Computed values

According to r2SCAN+rVV10, C9H11BBrF4FeO2Sb (P-1) has an avg. Bader charge (Br) of -0.49 e and an avg. Bader charge (F) of -0.87 e.